DFT results

Crystal; Space group; Case; Method; Remark; Result
tetragonal SrTiO3; I4/mcm; V_Ti, overall spin moment 1 μB when the defect charge is -3, 0 μB when it is -4; DD-r2SCAN + one-dimensional multiphonon theory with HSE06 coupling; "one charge is never the lowest (negative U); depends on the cell's size; may include a distortion of the host itself; from an extrapolated curve; other routes probably dominate; such values missed their lab check badly, and real capture can be far faster"; direct nonradiative multiphonon hole capture cross section at T = 300 K, initial charge state -4 2.6e-18 cm²
rutile SnO2; -; Ni_Sn, total magnetization (μB): 0 for q = 0, 1 for q = -1, metastable minimum for q = -1; HSE06 + one-dimensional multiphonon theory; "from an extrapolated curve; depends on where the coupling is taken; such values missed their lab check badly, and real capture can be far faster"; "σ_n(T = 300 K) for direct multiphonon capture of an electron at a defect of charge 0 2e-17 cm²; σ_n(T = 150 K) for direct multiphonon capture of an electron at a defect of charge 0 1.8e-17 cm²; σ_n(T = 450 K) for direct multiphonon capture of an electron at a defect of charge 0 2.6e-17 cm²; direct multiphonon rate coefficient for electron capture at T = 300 K into the defect with initial charge q = 0 5e-10 cm³/s; thermal activation energy of σ_n near 300 K, electron capture at q = 0 0.01 eV"
sapphire (Al2O3); -; Mo_i, overall spin moment 1 μB when the defect charge is -1, 0 μB when it is -2; r2SCAN + one-dimensional multiphonon theory with HSE06 coupling; "one charge is never the lowest (negative U); such values missed their lab check badly, and real capture can be far faster"; σ_n(T = 300 K) for direct multiphonon capture of an electron at a defect of charge -1 1.6e-17 cm²
anatase TiO2; I41/amd; vacancy of Ti, net spin 1 μB at charge -1 and 0 μB at charge -2, in a metastable form at charge -1; DD-r2SCAN + one-dimensional multiphonon theory with HSE06 coupling; "one charge is never the lowest (negative U); the carrier changes its orbital on the way; such values missed their lab check badly, and real capture can be far faster"; σ_n(T = 300 K) for direct multiphonon capture of an electron at a defect of charge -1 9.6e-15 cm²
bixbyite In2O3; Ia-3; Se on O's site, net spin 1 μB at charge +3 and 0 μB at charge +2, in a metastable form at charge +2; HSE06 + one-dimensional multiphonon theory; "it has rearranged away from the named sites; one charge is never the lowest (negative U); from an extrapolated curve; other routes probably dominate; such values missed their lab check badly, and real capture can be far faster"; "σ_n(T = 300 K) for direct multiphonon capture of an electron at a defect of charge +3 7.8e-15 cm²; σ_n(T = 150 K) for direct multiphonon capture of an electron at a defect of charge +3 1.6e-14 cm²; σ_n(T = 450 K) for direct multiphonon capture of an electron at a defect of charge +3 4.8e-15 cm²; direct multiphonon rate coefficient for electron capture at T = 300 K into the defect with initial charge q = +3 2e-07 cm³/s; thermal activation energy of σ_n near 300 K, electron capture at q = +3 -0.03 eV"
beta-Ga2O3; C2/m; S on O's site next to interstitial H, on the O site with 3 Ga neighbours at a mean 1.91 Å, net spin 1 μB at charge +2 and 0 μB at charge +1; HSE06 + one-dimensional multiphonon theory; "one charge is never the lowest (negative U); the pair isn't bound at some charges; from an extrapolated curve; other routes probably dominate; such values missed their lab check badly, and real capture can be far faster"; "σ_n(T = 300 K) for direct multiphonon capture of an electron at a defect of charge +2 2.7e-24 cm²; σ_n(T = 450 K) for direct multiphonon capture of an electron at a defect of charge +2 1.1e-22 cm²; direct multiphonon rate coefficient for electron capture at T = 300 K into the defect with initial charge q = +2 6.1e-17 cm³/s; thermal activation energy of σ_n near 300 K, electron capture at q = +2 0.22 eV"
zinc blende BAs; -; Cr_B, overall spin moment 2 μB when the defect charge is +1, 3 μB when it is 0; HSE06 + one-dimensional multiphonon theory; "may be a broken-symmetry spin state; from an extrapolated curve; such values missed their lab check badly, and real capture can be far faster"; "direct nonradiative multiphonon hole capture cross section at T = 300 K, initial charge state 0 1.8e-14 cm²; direct nonradiative multiphonon hole capture cross section at T = 150 K, initial charge state 0 2e-14 cm²; direct nonradiative multiphonon hole capture cross section at T = 450 K, initial charge state 0 1.5e-14 cm²; C_p (300 K, direct multiphonon capture, defect charge q = 0 before capture) 3.1e-07 cm³/s; thermal activation energy of σ_p near 300 K, hole capture by the defect in charge state 0 -0.01 eV"
GaN; -; Ge_Ga-Mn_Ga pair, overall spin moment 3 μB when the defect charge is +2, 4 μB when it is +1; HSE06 + one-dimensional multiphonon theory; "the pair isn't bound at some charges; such values missed their lab check badly, and real capture can be far faster"; "direct nonradiative multiphonon hole capture cross section at T = 300 K, initial charge state +1 8.9e-17 cm²; direct nonradiative multiphonon hole capture cross section at T = 150 K, initial charge state +1 2.1e-17 cm²; direct nonradiative multiphonon hole capture cross section at T = 450 K, initial charge state +1 1.6e-16 cm²; C_p (300 K, direct multiphonon capture, defect charge q = +1 before capture) 9e-10 cm³/s; thermal activation energy of σ_p near 300 K, hole capture by the defect in charge state +1 0.04 eV"
Si; -; As_Si-Cl_i pair, overall spin moment 0 μB when the defect charge is +2, 1 μB when it is +1; HSE06 + one-dimensional multiphonon theory; "one charge is never the lowest (negative U); the pair isn't bound at some charges; from an extrapolated curve; such values missed their lab check badly, and real capture can be far faster"; "direct nonradiative multiphonon hole capture cross section at T = 300 K, initial charge state +1 1.9e-18 cm²; direct nonradiative multiphonon hole capture cross section at T = 150 K, initial charge state +1 1.5e-19 cm²; direct nonradiative multiphonon hole capture cross section at T = 450 K, initial charge state +1 5.6e-18 cm²; C_p (300 K, direct multiphonon capture, defect charge q = +1 before capture) 2.9e-11 cm³/s; thermal activation energy of σ_p near 300 K, hole capture by the defect in charge state +1 0.08 eV"
alpha-quartz SiO2; P3221; Al on Si's site next to As on Si's site, net spin 1 μB at charge -1 and 0 μB at charge -2; HISS + one-dimensional multiphonon theory with HSE06 coupling; "one charge is never the lowest (negative U); the pair isn't bound at some charges; the repulsion is overstated; such values missed their lab check badly, and real capture can be far faster"; σ_n(T = 300 K) for direct multiphonon capture of an electron at a defect of charge -1 1.9e-19 cm²
4H-SiC; -; P_C-P_Si pair, at the h site of C and the k site of Si, spin moment 1 μB in charge state +1 and 0 μB in charge state 0; HISS + one-dimensional multiphonon theory with HSE06 coupling; "one charge is never the lowest (negative U); from an extrapolated curve; depends on where the coupling is taken; such values missed their lab check badly, and real capture can be far faster"; direct nonradiative multiphonon hole capture cross section at T = 300 K, initial charge state 0 2.3e-24 cm²
cubic Y2O3; -; Sn_Y, Y site type: 6 × O at mean 2.28 Å, spin polarization 1 μB at q = 0 and 0 μB at q = -1; HSE06 + one-dimensional multiphonon theory; "one charge is never the lowest (negative U); the host also self-traps holes; other routes probably dominate; depends on where the coupling is taken; such values missed their lab check badly, and real capture can be far faster"; "direct nonradiative multiphonon hole capture cross section at T = 300 K, initial charge state -1 2.2e-23 cm²; direct nonradiative multiphonon hole capture cross section at T = 450 K, initial charge state -1 7e-22 cm²; C_p (300 K, direct multiphonon capture, defect charge q = -1 before capture) 1.5e-16 cm³/s; thermal activation energy of σ_p near 300 K, hole capture by the defect in charge state -1 0.19 eV"